Crystal & Case & Theory & Remark & ¹⁷O quadrupolar coupling constant C_Q [MHz] \\
\hline
InGaZnO$_4$ in the amorphous phase & O atom (bonded to 2 In and 1 Ga; 3.87 Å from the defect) at an O vacancy (charge 0; the missing O was bonded to 2 In and 1 Ga; nearest metals In at 1.9 Å, In at 1.9 Å, Ga at 3.0 Å, In at 3.1 Å and Ga at 3.5 Å) & HSE06 on r2SCAN geometries & such values missed their lab check; a learned potential made the glass & 5.05 \\